## Al3P2As in P3m1, no. 156, +2.4% biaxial strain in the (0001) plane
DFT-PBE results
strain normal to the (0001) plane: -1.149 %

## SnMoS2Se2 in P-6m2, no. 187, +3% biaxial strain in the (0001) plane
rev-vdW-DF2 results
strain normal to the (0001) plane: -1.542 %

## CdHgS2 in P3m1, no. 156, -0.75% biaxial strain in the (0001) plane
DFT-PBEsol results
strain normal to the (0001) plane: 0.709 %

## Ti2Nb3VN6 in P3m1, +1% biaxial strain in the (0001) plane
DFT-PBEsol results
strain normal to the (0001) plane: -1.001 %

## Mo4Cr4CN7 in P3m1, no. 156, -1% biaxial strain in the (0001) plane
DFT-PBE results
remark: doubtful
strain normal to the (0001) plane: 0.517 %

## Cd2SSe in R-3m, no. 166, +1.6% biaxial strain in the (0001) plane
DFT-PBE results
strain normal to the (0001) plane: -1.420 %

## TiNbAlC in P-6m2, no. 187, +0.5% biaxial strain in the (0001) plane
DFT-PBEsol results
strain normal to the (0001) plane: -0.337 %

## R-phase BiFeO3, +1% biaxial strain in the (0001) plane
DFT-PBE results
strain normal to the (0001) plane: -0.691 %

## trigonal GeSb4Te7, -1.2% biaxial strain in the (0001) plane
rVV10 results
strain normal to the (0001) plane: 1.306 %

## AlCu in R-3m, no. 166, -1% biaxial strain in the (0001) plane
DFT-PBEsol results
strain normal to the (0001) plane: 0.466 %

## Al2InGaO6 in R3, +1% biaxial strain in the (0001) plane
DFT-PBE results
strain normal to the (0001) plane: -0.621 %

## MoN in P63/mmc, +1% biaxial strain in the (0001) plane
DFT (LDA) results
strain normal to the (0001) plane: -0.564 %

## VHfTaSe6 in P3m1, +3% biaxial strain in the (0001) plane
PBE+D3(BJ) results
strain normal to the (0001) plane: -1.843 %

## Ga4PAs2Sb in R3m, no. 160, +3% biaxial strain in the (0001) plane
DFT-PBEsol results
strain normal to the (0001) plane: -1.372 %

## BaMg2P2 in P-3m1, no. 164, +2.25% biaxial strain in the (0001) plane
DFT-PBEsol results
strain normal to the (0001) plane: -1.315 %

## ZnCdW2O6 in R32, -3% biaxial strain in the (0001) plane
DFT-PBEsol results
strain normal to the (0001) plane: 6.939 %

## WMo3N4 in P-6m2, no. 187, +1.5% biaxial strain in the (0001) plane
DFT-PBE results
strain normal to the (0001) plane: -0.814 %

## LiAg3 in P63/mmc, +3% biaxial strain in the (0001) plane
DFT-PBEsol results
strain normal to the (0001) plane: -2.775 %

## α-AlF3, +2% biaxial strain in the (0001) plane
DFT-PBEsol results
strain normal to the (0001) plane: -0.546 %

## Ga4Te2SeS in P3m1, no. 156, -1.2% biaxial strain in the (0001) plane
PBE+D3(BJ) results
strain normal to the (0001) plane: 0.931 %

## NbMoS2Se2 in P3m1, no. 156, +1.6% biaxial strain in the (0001) plane
PBE+D3(BJ) results
strain normal to the (0001) plane: -0.544 %

## Pt3Se4Te2 in P3m1, no. 156, -2% biaxial strain in the (0001) plane
rev-vdW-DF2 results
strain normal to the (0001) plane: 3.170 %

## HfZrN2 in P-6m2, no. 187, -3% biaxial strain in the (0001) plane
DFT-PBEsol results
strain normal to the (0001) plane: 1.680 %

## Ga4Se3S in P3m1, no. 156, -1% biaxial strain in the (0001) plane
PBE+D3(BJ) results
strain normal to the (0001) plane: 0.625 %